(001) CuAgMg2As2 surface (space group P-4m2, no. 115), 19.9 Å film; PBE; surface energy γ 0.50 J/m2
Hf2CN (space group C2/m), (010) surface, 8.1 Å film; rev-vdW-DF2 (remark: doubtful: it includes the strain energy of another functional's geometry); surface energy γ 3.68 J/m2
(010) MoVH surface (space group Cm, no. 8), 7.9 Å film; PBE; surface energy γ 2.58 J/m2
HfMoN2 (space group P-6m2), (11-20) surface, 4.5 Å film; PBEsol; surface energy γ 1.85 J/m2